DFT results

Within DSH, monoclinic FrAu₂CuSe₂ (francium gold copper selenide) (C2/m, No. 12) (ε_[010] = +1%, uniaxial) is found to have a calculated lowest direct bandgap of 3.357 eV.

monoclinic BeCdSn₂SbAs₃ (Cm, No. 8) was studied in MACE-MPA-0 (machine-learned potential), where its G_VRH equals 20.06 GPa, its polycrystalline Young's modulus (Hill) equals 53.45 GPa, its highest Γ-point phonon frequency of the simulation cell equals 477.5 1/cm, its alloy formation enthalpy from the I4̄2m parent compounds BeCdSn₂As₄ and BeCdSn₂Sb₄ equals 8.722 meV/atom, its VRH Poisson's ratio equals 0.332 and its longitudinal acoustic velocity (polycrystalline average) equals 3.844 km s⁻¹.

Within DFT (r2SCAN), rhombohedral Hg₂Zn₄S₅Se (R3m, No. 160) ((0001) biaxial strain, ε∥ = +2%, ε⊥ = 0) is found to have a calculated band gap of 0.9 eV.

YAgTe2 (P-3m1) was studied in DFT (LDA), where its G_VRH equals 26.15 GPa, its polycrystalline Young's modulus (Hill) equals 69.12 GPa, its C11 equals 95.65 GPa, its C12 equals 45.58 GPa, its C13 equals 48.86 GPa and its C33 equals 105.2 GPa.

rhombohedral AlSiS (R3̄m, No. 166) (biaxial ε∥ = +0.75%, (0001) plane) was studied in rev-vdW-DF2, where its volume equals 22 Å³ per atom.

Within WC, tetragonal ScTi₂InC (scandium titanium indium carbide) (P4/mmm, No. 123) is found to have a formation energy from the elements of -0.7 eV per atom.

orthorhombic Hf-Ir-Cu compound HfIrCu (Cmcm, No. 63) ((010) biaxial strain, ε∥ = -2.25%, ε⊥ = 0) was studied in PET-MAD-S 1.6 (machine-learned potential) (remark: without LO-TO splitting), where its maximum zone-center phonon frequency (no LO-TO splitting) equals 266 1/cm.

rhombohedral Pb₃MgSe₂Te₂ (R3m, No. 160) was studied in hybrid DFT (HSE06), where its calculated lowest direct bandgap equals 1.018 eV.

tetragonal Mg₂Si (magnesium silicide) (P4/nmm, No. 129) was studied in DFT-PBEsol, where its incompressibility equals 56 GPa. As measured, Mg2Si (Fm-3m) has a bulk modulus of 55 GPa.

Within hybrid DFT (HSE06), orthorhombic Rb₂K₂Sr₃CaBi₄ (Fmm2, No. 42) (keeping the Rb₂K₂Sr₃CaSb₄ lattice) is found to have a calculated band gap of 1.3 eV.

orthorhombic Zn₃Se₂Te (Imm2, No. 44) was studied in hybrid DFT (HSE06), where its volume equals 25 Å³ per atom.

Within r2SCAN+rVV10+SOC, cubic WSe₃ (tungsten selenide) (Im3̄, No. 204) is found to have a formation energy from the elements of -0.2 eV per atom.

Within rVV10, Ge2TiCl8 (C2/m) (remark: doubtful) is found to have a me* of 1.28 m₀.

cubic SiAsN (P2₁3, No. 198) was studied in hybrid DFT (HSE06), where its calculated band gap equals 1.6 eV.

Within r2SCAN+D3(BJ)-ATM, RbKMgGeO4 (I-4) is found to have a me* of 0.41 m₀.

Within DFT (r2SCAN), Ni2CuSn (I4/mmm) is found to have a calculated band gap of 0.0 eV.